DFT results

Sn8Bi2AsP3 in Pm by DFT-HSE06 (remark: doubtful: it includes the strain energy of another functional's geometry) => energy relative to the composition-weighted average of Sn4BiP2 and Sn4BiAs2 in their R-3m forms -0.426 meV/atom